1. O_i in the Mo(110)/a-Al₂O₃/Mo(110) stack with 6.2 excess O per nm², 1.4 Å from the electrode's outer plane at interface 1, 8.9×10¹³ per cm²: DFT (r2SCAN) (remark: one site in one model; the defect moves or rebonds away from this site; not checked against measurements) E_f at the electrode's EF (O₂ molecule reference) -4.77 eV
2. Al substituting for Zr in a TiN(001)/monoclinic ZrO₂(010)/TiN(001) stack carrying 5.5 extra O atoms per nm², 3.4 Å from the electrode's outer plane at interface 1, in the monoclinic ZrO2, at a site bonded to 7 O, 9.2×10¹³ per cm²: LAK (remark: one site in one model; the defect moves or rebonds away from this site; includes a wider rearrangement of the stack; not checked against measurements) defect formation energy with EF at the electrode's Fermi level, referenced to bulk fcc Al and hcp Zr 1.78 eV